First-principles data

Calculations on Mn_Ga-Fᵢ in gallium nitride (GaN) (charge +1, spin 1, about Cs symmetry, nucleus: N with 1 Mn at 1.90 Å and 3 Ga at 1.97 to 2.10 Å, 1.9 Å from the atom with the most spin, mean of 2 alike) with hybrid DFT (HSE06) (remark: may be spin-contaminated) yield an isotropic ¹⁴N hyperfine coupling a of -3.77 MHz, an axial ¹⁴N hyperfine coupling b (A∥ = a + 2b) of -5.18 MHz, a quadrupole coupling eQVzz/h of ¹⁴N of 2.66 MHz, a field-gradient asymmetry η of 0.75, a net spin on the atom (in its Voronoi cell) of -0.209 electrons and a net s spin on the atom (in its PAW sphere) of -0.006 electrons. With DD-PBE0 on HSE06 geometries, we obtain for Li on Al's site next to S on N's site in wurtzite AlN [P63mc] (charge 0, spin 1/2, about Cs symmetry, nucleus: N with 3 Al at 1.89 to 1.90 Å and 1 Li at 2.21 Å, with the most spin) an isotropic ¹⁴N hyperfine coupling a of 20.9 MHz, an axial ¹⁴N hyperfine coupling b (A∥ = a + 2b) of 35.1 MHz, a quadrupole coupling eQVzz/h of ¹⁴N of 5.38 MHz and a net spin on the atom (in its Voronoi cell) of 0.740 electrons. With DD-PBE0 on HSE06 geometries, we obtain for Al_B in hexagonal BN (at the measured lattice, charge -1, spin 1/2, about Cs symmetry, nucleus: N with 3 B at 1.43 to 1.49 Å, 1.49 Å from the atom with the most spin, mean of 2 alike) (remark: this charge is never the stable one) an isotropic ¹⁴N hyperfine coupling a of 10.1 MHz, an axial ¹⁴N hyperfine coupling b (A∥ = a + 2b) of 2.13 MHz, a quadrupole coupling eQVzz/h of ¹⁴N of -0.55 MHz and a net spin on the atom (in its Voronoi cell) of 0.044 electrons. Calculations on Ge_Si-Si_N in β-Si₃N₄ (charge +2, spin 1/2, on the N site with 3 Si at a mean 1.74 Å, about Cs symmetry, nucleus: N with 3 Si at 1.74 to 1.75 Å, 2.74 Å from the atom with the most spin, mean of 2 alike) with DD-PBE0 on HSE06 geometries yield an isotropic ¹⁴N hyperfine coupling a of 13.8 MHz, an axial ¹⁴N hyperfine coupling b (A∥ = a + 2b) of 3.90 MHz, a quadrupole coupling eQVzz/h of ¹⁴N of -2.11 MHz and a net spin on the atom (in its Voronoi cell) of 0.070 electrons.